LAK on r²SCAN geometries run on amorphous In-Ga-Zn-O (In:Ga:Zn = 1:3:6), O atom (bonded to 1 Ga and 2 Zn; 3.14 Å from the defect) at an O vacancy holding one H (charge +1; as H on metal; the missing O was bonded to 1 Ga and 3 Zn; nearest metals Zn at 1.6 Å, Ga at 2.3 Å, Zn at 2.5 Å, Ga at 3.0 Å and Zn at 3.2 Å) (remark: such values missed their lab check; a learned potential made the glass) finished: ¹⁷O C_Q = -5.02 MHz
GGA-PBEsol run on hydroxylated monoclinic HfO2(-111), with 2.3 terminal OH and 2.3 bridging OH per nm², band of the antisymmetric Hf-O stretch of O bonded to four Hf (mixed with the Hf-O stretch of OH bonded to two Hf; one mode per cell) at the reacting site after the step O-HfCl3* + H2O → O-HfCl2(OH)* + HCl (earlier: HfCl4 binds at O-H and loses Cl as HCl), 1.3 nm² cell (remark: the product may have lower forms) finished: average length of the bonds undergoing the stretching vibration = 2.235 Å
DD-r²SCAN run on Si, pair made of interstitial C and B on a lattice site, total magnetization (μB): 0 for q = +1, 1 for q = 0 (remark: such values missed their lab check) finished: vertical transition energy for radiative electron capture, initial charge state +1 = 0.15 eV, vertical optical ionization energy, hole to the valence band, initial charge state +1 = 1.00 eV
ωB97M-V/C-PCM//B3LYP-D4 run on Ge–Ge bond scission in the Ge model cluster Ge(GeH3)(OH)2–GeH3 by F⁻(aq), explicit solvation by 6 further H2O, 1 mol dm⁻³ etchant, by an associative mechanism (remark: this method missed its lab check; ωB97M-V's barriers for Ge and SiGe are far above those from measured etch rates) finished: Δ‡G at 25 °C (greatest increase from the reactants or any preceding local minimum) = 98.1 kJ mol⁻¹, log10 k (Eyring, per bond, k in s⁻¹, 25 °C, 1 M etchant) = -4.4
r²SCAN+rVV10 run on m-ZrO2 (001) slab in vacuum (P21/c, 6 cation layers), 2×1 cell, bare, 2 Nd and 1 V_O per 54 Å² cell with Nd substituted for Zr, dopants in the outermost cation layer (remark: not checked against measurements; includes a lasting rearrangement of the host) finished: average bond-vector change from doping in cation layer 1, counting from the doped side = 1.17 Å, average bond-vector change from doping in cation layer 2, counting from the doped side = 0.33 Å, average bond-vector change from doping in cation layer 3, counting from the doped side = 0.15 Å, average bond-vector change from doping in cation layer 4, counting from the doped side = 0.08 Å, average bond-vector change from doping in cation layer 5, counting from the doped side = 0.04 Å, average bond-vector change from doping in cation layer 6, counting from the doped side = 0.03 Å
GGA-PBEsol run on migration of Sb atoms through the bulk rhodium lattice (remark: the same calculation in r2SCAN missed its lab check) finished: Ea (diffusion, incl. any defect formation) = 3.70 eV
r²SCAN on HSE06 geometries run on GaP, pair made of a Ga vacancy defect and a Si-on-Ga substitution, charge 0, spin 1, about Cs symmetry, nucleus: P with 3 Ga at 2.35 Å, with the most spin, mean of 2 alike finished: N↑ − N↓ in the atom's Voronoi cell = 0.562 electrons
HSE06 on r²SCAN+rVV10 geometries run on tetragonal (P42/nmc) Hf0.5Zr0.5O2 with Se on 3.12% of the anion sites, cell and ions relaxed to zero stress, single Hf16Zr16O62Se2 SQS cell (remark: the same calculation in r2SCAN+rVV10 missed its lab check; the tetragonal cell is distorted, and is tetragonal only on average) finished: energy relative to the polar o-phase (Pca2_1) = 20.3 meV per formula unit
LDA on r²SCAN+rVV10 geometries run on ferroelectric o-phase (Pca21) Hf0.5Zr0.5O2 (001) layer between two grounded O-terminated IrO2 (100) contacts, 8 cation planes thick, ordered alloy, rutile IrO2 strained to fit the film, abrupt single-domain model, polarization counted from cubic fluorite, with 1/2 O added and 1/2 H added for each outermost cation at its top interface, polarized toward the top interface (remark: the same calculation in HSE06 missed its lab check; sensitive to spin) finished: Φn (P pointing away from the interface) = 3.06 eV, electron Schottky barrier height with polarization pointing toward the interface = 3.18 eV, hole Schottky barrier height with polarization pointing away from the interface = 0.94 eV, EF − EV at the interface that the polarisation points towards = 0.82 eV
r²SCAN + T-matrix and Boltzmann transport run on GaSb, Er-on-Ga substitution, 1×10²⁰ cm⁻³ neutral defects, erbium relaxed off-site into a vacancy–interstitial-like configuration, at 300 K in the relaxation time approximation (remark: this method missed its lab check) finished: 50% accumulation frequency of the lattice thermal conductivity = 0.76 THz, mean free path below which phonons carry 50% of the heat = 390 nm
HSE06 run on α-Al2O3, Ni-on-Al substitution, total magnetization (μB): 1 for q = 0, 2 for q = -1 (remark: the carrier changes its orbital on the way; from an extrapolated curve; such barriers missed their lab check, and real ones can be far lower) finished: ΔEb for hole capture, q = -1 (classical, from potential energy curves along the configuration coordinate) = 0.17 eV
G0W0@ωB97X-D3(BJ)//ωB97X-D3(BJ) run on gaseous MoCl(PMe3)2, name: chlorobis(trimethylphosphine)molybdenum (remark: not checked against measurements) finished: binding energy of the occupied level numbered 1 from the HOMO, degenerate sets counted once = 5.3 eV, binding energy of the occupied level numbered 2 from the HOMO, degenerate sets counted once = 6.3 eV, binding energy of the occupied level numbered 3 from the HOMO, degenerate sets counted once = 6.7 eV, binding energy of the occupied level numbered 4 from the HOMO, degenerate sets counted once = 7.0 eV, binding energy of the occupied level numbered 5 from the HOMO, degenerate sets counted once = 9.5 eV, binding energy of the occupied level numbered 6 from the HOMO, degenerate sets counted once = 9.9 eV